Computed values

Al<sub>2</sub>SnO<sub>5</sub> (space group P2/m) by DFT-r2SCAN => theoretical energy gap 3.72 eV